[r2SCAN on HSE06 geometries] 4H-silicon carbide, (B_{C}–B_{C}) defect complex, 4H polytype, charge +1, spin 1/2, on the quasi-cubic site of C and the quasi-cubic site of C, about C1 symmetry, nucleus: C with 4 Si at 1.88 to 1.90 Å, 2.97 Å from the atom with the most spin (remark: probably depends on the cell's size): N↑ − N↓ in the atom's Voronoi cell = 0.105 electrons
[ωB97M-V//ωB97X-D3(BJ)] gaseous La(NH2), name: amidolanthanum: La 5d AO contribution to the excess-electron MO (optimized anion) = 93 %, share of the attached electron's orbital in the relaxed anion not accounted for by the isolated atoms' occupied shells = 6 %, r_rms of the extra electron's orbital in the relaxed anion = 2.0 angstrom
[optB88-vdW on rev-vdW-DF2 geometries] bare α-Al2O3(0001), ordered monolayer of the phosphonic acid C11H25O4P (R-PO(OH)2 → RPO3H* + H*, R = 11-hydroxyundecyl, H* on a surface anion), 5.11 molecules per nm², 1 per cell (remark: not checked against measurements; protons moved, so the layer isn't quite the equation's product; includes a rearrangement of the surface): reaction energy per molecule relative to the uncoated surface and gas-phase molecules (negative = favorable) = -4.87 eV
[r2SCAN] platinum silicide in #62, freestanding 0.18-nm-thick (010)-oriented thin film, conduction along [100] at 300 K, thickness of 1 atomic plane (remark: not checked against measurements; as cut, the layer is separate chains rather than a bonded sheet; partly reconstructed from the ideal cut; very sensitive to the Fermi level): G_ball/W = 0.370 G₀/nm, ballistic Landauer conductance per cross-sectional area G/A = 0.159 ×10¹⁵ S/m², ballistic conductance per unit area relative to bulk = 0.347, σ/σ_bulk in the constant relaxation time approximation with τ = τ_bulk = 0.107